First-principles data

Q: What does GGA-PBEsol give for trigonal HfMoN4Ti2 (space group P3m1, No. 156)?
A: The intrinsic resistivity at 300 K is 73.2 μΩ·cm.